At the DFT (LDA) level, AlVO4 (space group F-43m) shows a Poisson's ratio (Voigt–Reuss–Hill average) of 0.398, a polycrystalline P-wave velocity of 8.299 km/s, a polycrystalline shear wave velocity of 3.421 km/s and a Debye temperature from elastic constants of 420.4 K.
According to DFT (PBEsol), TiNbAl4 (space group F-43m) has a Poisson's ratio (Voigt–Reuss–Hill average) of 0.202, a polycrystalline P-wave velocity of 7.750 km/s, a polycrystalline shear wave velocity of 4.738 km/s and a Debye temperature from elastic constants of 622.9 K.
According to DFT (PBEsol), Ni$_4$AlCa (space group F$\bar{4}$3m) has a Poisson's ratio (Voigt–Reuss–Hill average) of 0.334, a polycrystalline P-wave velocity of 5.746 km/s, a polycrystalline shear wave velocity of 2.866 km/s and a Debye temperature from elastic constants of 405.3 K.
At the DFT (PBEsol) level, CaRaBaSeO$_6$ (space group F$\bar{4}$3m) shows a Poisson's ratio (Voigt–Reuss–Hill average) of 0.254, a polycrystalline P-wave velocity of 5.587 km/s, a polycrystalline shear wave velocity of 3.210 km/s and a Debye temperature from elastic constants of 441.1 K.
According to DFT (PBEsol), ZnCuLa$_2$ (space group Pmm2) has a Poisson's ratio (Voigt–Reuss–Hill average) of 0.291, a polycrystalline P-wave velocity of 3.302 km/s, a polycrystalline shear wave velocity of 1.794 km/s and a Debye temperature from elastic constants of 209.3 K.
According to BEEF-vdW, GaY$_3$O (space group Pm$\bar{3}$m) has a Poisson's ratio (Voigt–Reuss–Hill average) of 0.263, a polycrystalline P-wave velocity of 5.136 km/s, a polycrystalline shear wave velocity of 2.913 km/s and a Debye temperature from elastic constants of 349.7 K.
According to DFT (PBEsol), Cu$_2$AuZr (space group Pmm2) has a Poisson's ratio (Voigt–Reuss–Hill average) of 0.376, a polycrystalline P-wave velocity of 4.241 km/s, a polycrystalline shear wave velocity of 1.889 km/s and a Debye temperature from elastic constants of 255.6 K.
At the DFT (PBEsol) level, TaAlCa$_2$O$_6$ (space group Fm$\bar{3}$m) shows a Poisson's ratio (Voigt–Reuss–Hill average) of 0.256, a polycrystalline P-wave velocity of 7.671 km/s, a polycrystalline shear wave velocity of 4.394 km/s and a Debye temperature from elastic constants of 648.8 K.
At the DFT (PBEsol) level, NbRuPdCu (space group Pmmm) shows a Poisson's ratio (Voigt–Reuss–Hill average) of 0.311, a polycrystalline P-wave velocity of 5.851 km/s, a polycrystalline shear wave velocity of 3.063 km/s and a Debye temperature from elastic constants of 423.1 K.
According to DFT (PBEsol), Al$_5$CuO$_8$ (space group F$\bar{4}$3m) has a Poisson's ratio (Voigt–Reuss–Hill average) of 0.320, a polycrystalline P-wave velocity of 8.694 km/s, a polycrystalline shear wave velocity of 4.473 km/s and a Debye temperature from elastic constants of 710.6 K.
According to HSE06+D3(BJ), CaCdF2Cl2 (space group P2/m) has a Poisson's ratio (Voigt–Reuss–Hill average) of 0.282.
At the DFT (PBEsol) level, CrW$_3$ (space group Fm$\bar{3}$m) shows a Poisson's ratio (Voigt–Reuss–Hill average) of 0.298, a polycrystalline P-wave velocity of 5.401 km/s, a polycrystalline shear wave velocity of 2.896 km/s and a Debye temperature from elastic constants of 393.5 K.
According to DFT (PBEsol), Sr2TiPbO6 (space group Fm-3m) has a Poisson's ratio (Voigt–Reuss–Hill average) of 0.295, a polycrystalline P-wave velocity of 6.173 km/s, a polycrystalline shear wave velocity of 3.327 km/s and a Debye temperature from elastic constants of 466.5 K.
At the DFT (PBEsol) level, Li2CuBi (space group F-43m) shows a Poisson's ratio (Voigt–Reuss–Hill average) of 0.266, a polycrystalline P-wave velocity of 3.504 km/s, a polycrystalline shear wave velocity of 1.980 km/s and a Debye temperature from elastic constants of 256.7 K.
At the DFT (PBEsol) level, V3RuN (space group Pm-3m) shows a Poisson's ratio (Voigt–Reuss–Hill average) of 0.352, a polycrystalline P-wave velocity of 7.176 km/s, a polycrystalline shear wave velocity of 3.433 km/s and a Debye temperature from elastic constants of 507.5 K.
According to DFT (LDA), zinc-blende SiGe (at 4.5 GPa) has a Poisson's ratio (Voigt–Reuss–Hill average) of 0.258, a polycrystalline P-wave velocity of 6.655 km/s, a polycrystalline shear wave velocity of 3.800 km/s and a Debye temperature from elastic constants of 462.3 K.